Calculated properties

## α-MgSO4
DFT (PBEsol) results
Hill shear modulus: 52.08 GPa
VRH Young's modulus: 126.3 GPa
maximum zone-centre phonon frequency ω_max of the modelled cell: 1224 cm⁻¹
νH: 0.213
longitudinal wave speed cL in a polycrystal: 6.879 km/s
transverse wave speed cT in a polycrystalline solid: 4.155 km/s

## tetragonal PbHf4SiAs6 (space group I-42m, no. 121)
DFT (PBEsol) results
lowest Γ-point phonon frequency excluding acoustic modes (imaginary reported as negative): 59.49 cm⁻¹

## tetragonal GaPd2Si (space group P4/mmm, no. 123)
MS2 results
electronic DOS in a window of about ±0.2 eV centered on the Fermi energy: 0.302 states/eV per atom
average electron speed at the Fermi level: 8.273 10⁵ m/s

## cubic AlAs, -1.5% (001) biaxial strain
DFT (PBEsol) results
lowest Γ-point phonon frequency excluding acoustic modes (imaginary reported as negative): 358.1 cm⁻¹
mean κ_lat (T = 300 K): 72.67 W/m·K
lattice contribution to the thermal conductivity normal to the c axis at 300 K: 71.34 W/m·K
lattice thermal conductivity parallel to c (300 K): 75.32 W/m·K
orientation-averaged phonon thermal conductivity at 300 K for isotopically pure material: 72.67 W/m·K
measured: unstrained AlAs (sphalerite, F-43m): thermal conductivity 84 W/(m K) (300 K); unstrained AlAs (zincblende, F-43m): thermal conductivity 91 W/(m K) (298 K)

## triclinic SnIn2Se5 (space group P1, no. 1)
PET-MAD-S 1.6 (machine-learned potential) results
Hill shear modulus: 10.45 GPa
VRH Young's modulus: 25.89 GPa
νH: 0.239
longitudinal wave speed cL in a polycrystal: 2.567 km/s
transverse wave speed cT in a polycrystalline solid: 1.504 km/s
Debye temperature (elastic): 154.2 K

## orthorhombic Cs2GeP2 (space group Ibam, no. 72), -2.4% (100) biaxial strain
hybrid DFT (HSE06) results
calculated min. direct gap: 2.421 eV
E_strain: 6.919 meV atom⁻¹
mean in-plane stress σ∥ (positive = tensile): -1.360 GPa

## cubic MnZr3O (space group Pm-3m, no. 221), -2% uniaxial deformation along [110]
hybrid DFT (HSE06) results
average volume per atom: 17.5 Å³ per atom

## LaYRhNi (space group Amm2)
PET-OMat-S (machine-learned potential) results
Hill shear modulus: 20.08 GPa
VRH Young's modulus: 55.23 GPa
νH: 0.375
longitudinal wave speed cL in a polycrystal: 3.701 km/s
transverse wave speed cT in a polycrystalline solid: 1.654 km/s
Debye temperature (elastic): 198.2 K

## trigonal Re2SSeTe2 (space group P3m1, no. 156)
r2SCAN+D3(BJ) results
average volume per atom: 22.3 Å³ per atom

## infinite-layer CuCaO2, -1.5% uniaxial deformation along [110]
DFT (r2SCAN) results
electronic DOS in a window of about ±0.2 eV centered on the Fermi energy: 0.169 states/eV per atom
average electron speed at the Fermi level: 6.898 10⁵ m/s
E_strain: 2.765 meV atom⁻¹
longitudinal stress in uniaxial tension (+) or compression (−): -5.116 GPa

## Sr2RuH6 (space group Fm-3m), +2% biaxial strain in the (001) plane
r2SCAN+D3(BJ)-ATM results
E_strain: 3.634 meV atom⁻¹
mean in-plane stress σ∥ (positive = tensile): 2.363 GPa

## trigonal HgPb5S6 (space group P-3m1, no. 164)
WC results
remark: doubtful: it includes the strain energy of another functional's geometry
E_f: -0.47 eV per atom

## C2CuN2S2 (space group P21/c)
HSE06+D3(BJ) results
net spin moment: 0.14 μB/atom

## rhombohedral SnPbSc2O6 (space group R3, no. 146)
SevenNet-l3i5 (machine-learned potential) results
Hill shear modulus: 54.19 GPa
VRH Young's modulus: 143.3 GPa
elastic stiffness c11: 232.6 GPa
elastic stiffness c12: 117.3 GPa
elastic stiffness c13: 85.87 GPa
elastic stiffness c33: 181.6 GPa

## orthorhombic MoHf2CN2 (space group Imm2, no. 44)
rMS-RPBEl results
remark: doubtful: it includes the strain energy of another functional's geometry
E_f: -0.99 eV per atom

## rhombohedral AlMo3W3Ta (space group R3, no. 146)
PET-OMAD-S (machine-learned potential) results
E_f: 0.00 eV per atom